Si(OEt)4 adsorbed on amorphous HfO2 with 6.7 OH per nm², coverage 0.84 per nm², intact
functional: r2SCAN+rVV10
remark: not checked against measurements; one small patch, and a learned potential made the glass; a bond of the surface opens
adsorption energy (negative if bound): -1.88 eV

amorphous In-Ga-Zn oxide (In:Ga:Zn = 1:1:4), In atom (with a share of the trapped electrons; neighbours O at 2.17, 2.17 and 2.43 Å; nearest metal Zn at 2.70 Å; 1.08 Å from the defect) at an O vacancy (charge 0; the missing O was bonded to 1 In, 1 Ga and 1 Zn; nearest metals In at 1.1 Å, Zn at 1.8 Å, Ga at 2.9 Å, Zn at 3.1 Å and Zn at 3.3 Å)
functional: r2SCAN ΔSCF
remark: not checked against measurements; a learned potential made the glass
core-level In 3d binding-energy shift (relative to its element's mean in the defect-free film): 0.22 eV

OH-terminated amorphous SiO2 (4.1 OH nm⁻²), reaction [C2H3O2]* + Ru(acac)2(CO)2 → [C2H3O2]Ru(acac)2(CO)* + CO (Ru(acac)2(CO)2 = bis(acetylacetonato)dicarbonylruthenium) at a full inhibitor layer of acetic acid (bound by AcOH + OH* → C2H3O2* + H2O; 3.4 per nm²), lateral cell area 1.45 nm², under 10 Pa of gas
functional: transition-state theory on rev-vdW-DF2//r2SCAN+rVV10
remark: not checked against measurements; an unconfirmed saddle; crowded by its periodic images; one patch of a glass that a learned potential made; the slab has a lower form; with estimated vibrations
log10 of the rate constant of the reaction from the adsorbed state in s⁻¹ (250 °C): -11.0

Mo [Im-3m], Mo-site Zr at the energy barrier top for 1/2[1-11] shear on (110)
functional: DFT-r2SCAN
Bader charge of Zr (on the site nearest the fault plane): 1.20 e
distance from Zr to its nearest atom (on the site nearest the fault plane): 2.79 Å
Bader charge of Zr (far from the fault): 1.20 e
distance from Zr to its nearest atom (far from the fault): 2.779 Å
relaxation volume (far from the fault): 4.7 Å³

clean (0001) surface of ruthenium, reaction [C4H7O]* + Hf(MeCp)2Me(OMe) → Me* + [C4H7O]Hf(MeCp)2(OMe)* (Hf(MeCp)2Me(OMe) = methoxo(methyl)bis(methylcyclopentadienyl)hafnium) at a full inhibitor layer of butanal (bound by butanal → C4H7O* + ½ H2; 3.8 per nm²), less one molecule per cell,, lateral cell area 1.57 nm², under 10 Pa of gas
functional: transition-state theory on rev-vdW-DF2//r2SCAN+rVV10
remark: not checked against measurements; an unconfirmed saddle; the product can fall back, so it assumes a further step that takes 1 s; with estimated vibrations
log10 of the net rate per site in s⁻¹, ignoring competing reactions (150 °C): -2.1
log10 of the net rate per site in s⁻¹, ignoring competing reactions (250 °C): -3.6
log10 of the net rate per site in s⁻¹, ignoring competing reactions (350 °C): -5.8

slab model of the orthorhombic Pca21 Hf0.5Zr0.5O2 (001) surface (free-standing, 6 cation layers), polar axis c, Hf and Zr in alternate planes, with 2 × (O replaced by NH) on each face per 26 Å² cell, faces named by its polarization as cut
functional: PBEsol on r2SCAN+rVV10 geometries
remark: not checked against measurements; the film left that phase as it relaxed, and what it became depends on the search; rough, as the bare film leaves this phase
energy change from the bare film (per O replaced by NH, taking up NH3 and giving off H2O, negative if favorable): 0.829 eV

Cu [Fm-3m], pair of Ru atoms, each substituting for Cu,, supercell with 108 lattice sites
functional: PBEsol on rescaled r2SCAN geometries
remark: not checked against measurements; the interaction reaches far, so further shells and periodic images may matter; only an order of magnitude, with no vibrational entropy
log10 of the equilibrium pairing constant (the pairs' concentration over the product of the lone atoms', all per host atom, in dilute solution at 100 °C): 5.1
log10 of the equilibrium pairing constant (the pairs' concentration over the product of the lone atoms', all per host atom, in dilute solution at 400 °C): 3.2

gas-phase dissociation PdMe2 → PdMe + CH3
functional: CCSD(T)//ωB97X-D3(BJ)
remark: not checked against measurements
bond dissociation energy at 0 K: 2.28 eV

isolated system of one neutral strontium atom and one neutral technetium atom, lowest-lying state found, taken as positive with the positive pole at Tc
functional: scalar-relativistic r2SCAN
dipole moment (0.7 Å apart): 0.08 D
dipole moment (0.8 Å apart): -0.56 D
dipole moment (0.9 Å apart): -0.38 D
dipole moment (1 Å apart): 0.18 D
dipole moment (1.1 Å apart): 0.27 D
dipole moment (1.2 Å apart): 0.31 D

reaction ScOF(g) + e⁻ → ScO(g) + F⁻(g)
functional: PBE0-D3(BJ)//ωB97X-D3(BJ)
remark: not checked against measurements
thermochemical threshold energy at 0 K: 2.68 eV

gas-phase reaction SnCl3(OiPr) → SnCl2(OiPr) + Cl
functional: a collision-limit estimate on PBE0-D3(BJ)
remark: not checked against measurements
log10 of an upper bound on the high-pressure rate constant in s⁻¹ (200 °C): -20.8
log10 of an upper bound on the high-pressure rate constant in s⁻¹ (300 °C): -14.1
log10 of an upper bound on the high-pressure rate constant in s⁻¹ (400 °C): -9.5

silicon (111) surface with one Si–H bond per top-layer atom, reaction Si-H* + AlMe3 → Si-AlMe2* + CH4 (ligand exchange on a hydrogen-ended surface), lateral cell size 1.15 nm²
functional: HSE06-D3(BJ)//r2SCAN+rVV10 with a ωB97M-V cluster correction
remark: not checked against measurements
adsorption energy before reaction (negative if bound): -0.49 eV
reaction energy (from the separated reactants to the separated products): -0.67 eV
reaction energy (from the separated reactants to the adsorbed products, before desorption): -0.85 eV
desorption energy of the gaseous product: 0.19 eV